Calculated properties

a free-standing (001) film of 4 cation layers cut from tetragonal (P42/nmc) HfO2 (indexed on a 3.6 × 3.6 × 5.2 Å cell, with 2 H2O taken up on each face per 25 Å² cell) was studied in r²SCAN+rVV10 (remark: not checked against measurements), where its bulk energy difference ΔE, parent phase minus monoclinic (P21/c) phase equals 127.8 meV per cation. Within one-shot HSE06 on r²SCAN+rVV10 orbitals and geometries, a freestanding Hf₀.₅Zr₀.₅O₂ membrane with (001) faces and 6 cation layers, derived from the polar oIII polymorph (Pca2_1) (polar axis c, Hf and Zr in alternate planes, 1×2 cell, with 3 × (F⁻ added on the positive face and O replaced by F on the negative face) per 53 Å² cell) (remark: not checked against measurements) is found to have a bulk energy difference ΔE, parent phase minus monoclinic (P21/c) phase of 66.7 meV per cation. Within PBEsol on r²SCAN+rVV10 geometries, a freestanding ZrO₂ membrane with (011) faces and 8 cation layers, derived from the polar oIII polymorph (Pca2_1) (polar axis c, with 2 × (F⁻ added on the positive face and O replaced by F on the negative face) per 38 Å² cell) (remark: not checked against measurements) is found to have a bulk energy difference ΔE, parent phase minus monoclinic (P21/c) phase of 52.3 meV per cation.